Calculated properties

crystal; symmetry; system; observed; functional; calculated band gap [eV]
monoclinic C3Ge2Si4Sn; #8; -; -; LDA; 0.00
tetragonal Mo4W5; #139; -; -; mBEEF; 0.00
φ-AgIn2; I4/mcm; -1% biaxial strain in the (001) plane; unstrained AgIn2 (C16, I4/mcm): band gap 0 eV (a metal, no gap); LDA (VWN); 0.00
monoclinic GdGeO; #12; -; -; HSE06; 1.40
tetragonal F4La2O2Sr; #139; -; -; GW (G₀W₀@HSE06); 5.32
BaHfSb2O8; P-3m1; -; -; HSE06; 4.32
hexagonal CaLiP; #194; -; -; HSE06; 1.98
tetragonal C3GeSi4; #121; at p = 7.5 GPa; -; r2SCAN0; 1.53
monoclinic ordered BaAl0.5Ga1.5Se4; #6; -; -; HSE06; 3.08
Hf3S4Se2; Cm; -; -; r2SCAN+D3(BJ); 1.14
CeZrPd2Sb2; C2/m; -; -; HSE06; 0.00
tetragonal CuHg2InSe4; #121; -; -; HSE06; 0.31